tetragonal ordered Hf0.5Zr2.5Rh2Cu (I4mm, No. 107), +3% biaxial strain in the (110) plane / PBEsol (remark: without LO-TO splitting) / highest-frequency Γ mode without LO–TO splitting 220 cm⁻¹